{"formula": "CaLi2Si", "sg": "Pmmn", "xc": "r2SCAN meta-GGA", "avg. Bader charge (Li) [e]": 0.84, "avg. Bader charge (Ca) [e]": 1.34, "avg. Bader charge (Si) [e]": -3.03}
{"formula": "C8H6N2O", "sg": "P21/c", "xc": "r2SCAN+rVV10", "average atomic basin volume of carbon from Bader analysis [Å3]": 10.4, "average atomic basin volume of hydrogen from Bader analysis [Å3]": 5.7, "average atomic basin volume of oxygen from Bader analysis [Å3]": 15.2, "average atomic basin volume of nitrogen from Bader analysis [Å3]": 17.7}